According to r2SCAN meta-GGA, tetragonal YNbO4 (space group I41/a) has an ab-plane hole mass of 2.5 m₀ and a m*h,∥c of 4.1 m₀. At the r2SCAN+U+rVV10 level, orthorhombic TiI₂Cl (space group Cmcm, No. 63) shows a m*h,∥c of 1.5 m₀, a hole eff. mass (a direction) of 31 m₀ and a b-axis hole mass mh,b of 34 m₀. According to r2SCAN+rVV10, triclinic C₁₂H₈CuN₄O₂ (space group P-1, No. 2) has a hole mass mh at 5 degrees from [011] of 6.9 m₀ and a valence-band hole effective mass at an angle of 4° to the reciprocal axis a* of 45 m₀. At the r2SCAN meta-GGA level, tetragonal Ag₃AsS₄ (space group I-42m, No. 121) shows an ab-plane hole mass of 0.95 m₀ and a m*h,∥c of 1.7 m₀. According to r2SCAN meta-GGA, rhombohedral K₆AgF₁₂ (space group R-3, No. 148) has an ab-plane hole mass of 26 m₀ and a m*h,∥c of 45 m₀. According to r2SCAN+U+rVV10, triclinic RbK₂TiCl₆ (space group P1, No. 1) has a hole effective mass at 16° from the normal to the ac plane of 14 m₀ and a hole mass mh at 16 degrees from [10−1] of 28 m₀. At the r2SCAN meta-GGA level, K2Ca(SO4)2·H2O (space group P21/m) shows a b-axis hole mass mh,b of 16 m₀ and a hole eff. mass (a direction) of 25 m₀. According to r2SCAN+U, orthorhombic MnV₂O₅ (space group Cmcm, No. 63) has a m*h,∥c of 5.1 m₀, a b-axis hole mass mh,b of 5.5 m₀ and a hole eff. mass (a direction) of 6.8 m₀. According to r2SCAN+rVV10, trigonal Sc₃SBr₇ (space group P3m1, No. 156) has an ab-plane hole mass of 3.4 m₀ and a m*h,∥c of 0.81 m₀. At the r2SCAN meta-GGA level, orthorhombic K₂GaB₅O₁₀·4H₂O (space group C222₁, No. 20) shows a m*h,∥c of 3.6 m₀, a b-axis hole mass mh,b of 21 m₀ and a hole eff. mass (a direction) of 31 m₀. According to r2SCAN meta-GGA, SrZnBiH (space group P3m1) has an ab-plane hole mass of 0.17 m₀ and a m*h,∥c of 1.0 m₀. According to r2SCAN+rVV10, monoclinic TlTaCl₆ (space group C2/c, No. 15) has a hole eff. mass (3° from a) of 4.2 m₀, a hole effective mass mh* at 3° from the (001) normal of 8.0 m₀ and a b-axis hole mass mh,b of 9.2 m₀. According to r2SCAN meta-GGA, RbPuS4 (space group P4/nbm) has an ab-plane hole mass of 3.2 m₀. According to r2SCAN meta-GGA, monoclinic LiTlMoO₄ (space group Cm, No. 8) has a b-axis hole mass mh,b of 1.4 m₀, a hole effective mass mh* at 8° from the (001) normal of 1.8 m₀ and a hole eff. mass (8° from a) of 5.7 m₀. According to r2SCAN meta-GGA, trigonal YBiO₂S (space group P3m1, No. 156) has an ab-plane hole mass of 1.5 m₀ and a m*h,∥c of 0.35 m₀. At the r2SCAN+rVV10 level, monoclinic LiSn₂IBr₄ (space group C2/m, No. 12) shows a hole effective mass mh* at 22° from the (001) normal of 1.1 m₀, a b-axis hole mass mh,b of 1.2 m₀ and a hole mass mh at 4 degrees from [10−1] of 2.4 m₀. According to r2SCAN+rVV10, rhombohedral KTl₂SbBr₆ (space group R3, No. 146) has an ab-plane hole mass of 4.0 m₀ and a m*h,∥c of 8.5 m₀. According to r2SCAN meta-GGA, monoclinic Rb₂K₄Zn₂O₅ (space group C2/m, No. 12) has an effective hole mass mh parallel to [10−1] of 2.8 m₀ and a b-axis hole mass mh,b of 44 m₀. According to r2SCAN+U, tetragonal Cs₂WOF₅ (space group I4mm, No. 107) has an ab-plane hole mass of 26 m₀. According to r2SCAN meta-GGA, orthorhombic LiCm₂HO₃ (space group Immm, No. 71) has a hole eff. mass (a direction) of 0.94 m₀, a b-axis hole mass mh,b of 1.4 m₀ and a m*h,∥c of 9.6 m₀. According to r2SCAN meta-GGA, Ca3Ge4 (space group P63/m) has an ab-plane hole mass of 1.2 m₀ and a m*h,∥c of 1.6 m₀. At the r2SCAN meta-GGA level, Cs2Cu2F7 (space group C2/m) shows a hole effective mass mh* at 8° from the (001) normal of 6.3 m₀, a hole eff. mass (8° from a) of 8.9 m₀ and a b-axis hole mass mh,b of 25 m₀. At the r2SCAN+rVV10 level, C18H12N2O6 (space group P-1) shows a hole mass mh at 12 degrees from [101] of 1.8 m₀ and a hole mass mh at 17 degrees from [10−1] of 16 m₀. According to r2SCAN meta-GGA, monoclinic K₂LiAsO₄ (space group C2/m, No. 12) has a valence-band hole effective mass at an angle of 16° to c of 7.1 m₀ and a hole effective mass perpendicular to that direction of 25 m₀. At the r2SCAN+rVV10 level, trigonal Y₂H₂BrCl₃ (space group P3m1, No. 156) shows an ab-plane hole mass of 2.3 m₀ and a m*h,∥c of 3.1 m₀. According to r2SCAN meta-GGA, fresnoite (Ba₂TiSi₂O₈) has an ab-plane hole mass of 2.7 m₀. According to r2SCAN meta-GGA, monoclinic FrHg₃F₇ (space group C2/m, No. 12) has a b-axis hole mass mh,b of 1.7 m₀ and a m*h,∥c of 2.5 m₀. At the r2SCAN meta-GGA level, monoclinic Li₂HgS₂ (space group C2/m, No. 12) shows a m*h,∥c of 0.77 m₀, a b-axis hole mass mh,b of 1.6 m₀ and an effective hole mass mh along the reciprocal axis a* of 2.2 m₀. According to r2SCAN+rVV10, Ba7Fe6S14 (space group C2/c) has a b-axis hole mass mh,b of 46 m₀. At the r2SCAN+rVV10 level, trigonal C₄H₆EuN₃O₇ (space group P3₂21, No. 154) shows an ab-plane hole mass of 20 m₀. According to r2SCAN meta-GGA, monoclinic BaAg₂SiSeS₃ (space group Cm, No. 8) has a hole effective mass mh* at 13° from the (001) normal of 0.46 m₀, a b-axis hole mass mh,b of 0.49 m₀ and a hole eff. mass (13° from a) of 0.74 m₀. According to r2SCAN meta-GGA, rhombohedral KLu(SO₄)₂ (space group R-3, No. 148) has an ab-plane hole mass of 6.2 m₀ and a m*h,∥c of 6.2 m₀.